Simulation summary

Q: What does DD-PBE0 give for N on O's site in amorphous InGaZnO4 of low density (4.75 g/cm³) (remark: a learned potential made the glass; not checked against measurements, and a related check on crystals missed; a single hole may be bound too weakly)?
A: The standard deviation over sites of the transition level (+1/0) is 0.46 eV, the standard deviation over sites of the transition level (0/-1) is 0.30 eV, the standard deviation over sites of the transition level above valence band (+1/0) is 0.47 eV and the standard deviation over sites of the transition level above valence band (0/-1) is 0.39 eV.